Simulation summary

Calculations on tetragonal CaAu$_2$Ge$_2$ (space group I4/mmm) with r²SCAN yield a free-carrier plasma frequency of 6.33 eV, a Fermi-surface rms average of v$_F$ of 8.33 ×10⁵ m/s, an interconnect figure of merit ρλ of 10.7 ×10⁻¹⁶ Ω m², a smallest intraband plasma frequency of 4.78 eV, a maximum plasma energy ħω_p of 6.98 eV and a ρ$_{0λ}$ along the best axis of 9.15 ×10⁻¹⁶ Ω m².
With r2SCAN+rVV10, we obtain for hexagonal Ni$_2$AsSe$_2$ (space group P6$_3$/mmc) a free-carrier plasma frequency of 3.37 eV, a Fermi-surface rms average of v$_F$ of 4.09 ×10⁵ m/s, an interconnect figure of merit ρλ of 18.9 ×10⁻¹⁶ Ω m², a smallest intraband plasma frequency of 2.74 eV, a maximum plasma energy ħω_p of 3.64 eV and a ρ$_{0λ}$ along the best axis of 16.1 ×10⁻¹⁶ Ω m².
With r²SCAN, we obtain for SrMgGa2Al (space group I-4m2) a free-carrier plasma frequency of 4.39 eV, a Fermi-surface rms average of v$_F$ of 8.30 ×10⁵ m/s, an interconnect figure of merit ρλ of 21.9 ×10⁻¹⁶ Ω m², a smallest intraband plasma frequency of 3.22 eV, a maximum plasma energy ħω_p of 4.87 eV and a ρ$_{0λ}$ along the best axis of 18.2 ×10⁻¹⁶ Ω m².
With r²SCAN, we obtain for tetragonal Ti$_3$Pd$_{12}$Al (space group P4/mmm) a free-carrier plasma frequency of 2.25 eV, a Fermi-surface rms average of v$_F$ of 4.39 ×10⁵ m/s, an interconnect figure of merit ρλ of 47.5 ×10⁻¹⁶ Ω m², a smallest intraband plasma frequency of 1.44 eV, a maximum plasma energy ħω_p of 2.56 eV and a ρ$_{0λ}$ along the best axis of 37.1 ×10⁻¹⁶ Ω m².